Nb11W in Immm
functional: r²SCAN
DOS near EF (about ±0.4 eV): 1.264 states/eV per atom

Nb5Te4 in I4/m, Ir_Nb (7-fold site), 1-in-15 replacement
functional: PBEsol
substitutional energy: 1.16 eV

MgZrIrCo in F-43m, Pt_Co, 1-in-8 replacement
functional: PBEsol+DMFT
maximum long-time d-shell magnetic moment in the paramagnetic phase: 0.502 Bohr magnetons
largest instantaneous d-shell moment m_inst: 1.490 Bohr magnetons

USiSe in I4/mmm
functional: PET-OMat-S (machine-learned potential)
average volume per atom: 20.8 Å³/atom

Ru3CoNi2 in Cm, (010) surface, 7.8 Å film
functional: PBEsol
net spin moment: 0.26 μB per atom

PtAg5 in P4/mmm
functional: PBEsol
average volume per atom: 16.3 Å³/atom

InAl2NP2 in I-4m2
functional: MACE-MPA-0+D3(BJ) (machine-learned potential)
incompressibility: 109 GPa

Ge5SSe3Te in R3m
functional: HSE06
unit-cell edge length a: 3.949 Å
lattice parameter c: 52.49 Å
D_calc: 5.339 g/cm^3
mean nearest-neighbour (NN) spacing: 2.650 Å
closest atom–atom distance: 2.564 Å

perovskite ZnGeO3 in Pnma, Ti_Ge, 12.5% Ti substitution
functional: HSEsol
computed largest gap near EF: 4.530 eV
computed gap between the highest occupied and lowest unoccupied levels: 4.530 eV

ThRh2B2C in I4/mmm
functional: r²SCAN
E_form: -0.77 eV/atom

MnSeF in P3m1, 2D slab, 1-layer
functional: HSE06
remark: doubtful
vacuum work function: 6.04 eV

FeIr3 in Pm-3m
functional: AM05
DOS near EF (about ±0.4 eV): 1.262 states/eV per atom
spin polarization around the Fermi energy: 18.95 %
largest atomic spin magnetic moment: 2.698 Bohr magnetons